First-principles data

| formula | system | functional | remark | p-orbital spin population in the atom's PAW sphere [electrons] |
|---|---|---|---|---|
| wurtzite ZnO | nitrogen dopant on an oxygen site (N_O), charge 0, spin 1/2, about Cs symmetry, nucleus: N with 4 Zn at 1.96 to 2.01 Å, part of the defect and with the most spin | HSE06 hybrid DFT | its structure isn't quite that of the measured centre | 0.457 |